Calculated properties

## hexagonal NiPdSi (P-62m, No. 189)
phonons alone in PBEsol, at 300 K results
mean free path of electrons at 300 K: 11.7 nm

## NaZnNi2O4 (C2/m), compare: mixture
LDA results
volume in LDA: 9.00 Å³ per atom
formation energy in LDA: -1.262 eV per atom
largest moment on an atom in LDA: 1.15 μB

## B2 TlBr
r2SCAN+rVV10 results
remark: without LO-TO splitting
highest zone-center phonon: 45 cm⁻¹
expt.: zone-centre TO phonon 43 cm⁻¹ (infrared reflectivity oscillator fit)

## orthorhombic RbTiF5 (Pmmn, No. 59)
r2SCAN results
static dielectric constant: 19.0

## CsAcGeTe4 (P21)
r2SCAN results
volume: 42.1 Å³ per atom

## rhombohedral NbHSe2 (R3m, No. 160)
r2SCAN+rVV10 results
density-of-states mass of the electrons: 2.10 mₑ
electron mass in the lightest direction: 0.59 mₑ
electron mass in the heaviest direction: 0.70 mₑ
electrons' distance to the next band at their edge: 1.03 eV
density-of-states mass of the holes: 2.74 mₑ
hole mass in the lightest direction: 0.92 mₑ

## orthorhombic KPdH2 (Cmcm, No. 63)
r2SCAN results
volume: 16.8 Å³ per atom

## orthorhombic BaRh2H7 (Cmmm, No. 65)
r2SCAN results
density: 6.20 g/cm³
energy above competing phases: 14 meV/atom
cohesive energy: 3.29 eV/atom
states at Fermi level: 0.08 per eV per atom